Calculated properties

HSE06 predicts that the (10-10) surface of TaMo5 (P-3m1) (7.7 Å film) has a work function of 4.18 eV.